Cu3Pd3B (space group Fd-3m) by r2SCAN → wavelength (dip in reflectance) 640 nm, reflectance (dip in reflectance) 57 %
Sn2BaTl2S4 (space group C2/m) by r2SCAN+rVV10 → field gradient Vzz (Tl) -9.45 ×10²¹ V/m², field gradient's asymmetry (Tl) 0.49, field gradient Vzz (Ba) -13.4 ×10²¹ V/m², field gradient's asymmetry (Ba) 0.37, quadrupole coupling size (Ba) 76.3 MHz, highest NQR line (Ba) 39.0 MHz
PdMg3Ca (space group Pnma) by r2SCAN → absorption of a small sphere in water (400 to 700 nm) 34 μm²/μm³, absorption of a small sphere in water (700 to 1350 nm) 2.1 μm²/μm³
PaPb3Na2Se6 (space group C2/m) by r2SCAN+rVV10 → nearest neighbours (Pa–Se) 2.86 Å, nearest neighbours (Na–Se) 3.00 Å, nearest neighbours (Pb–Se) 3.00 Å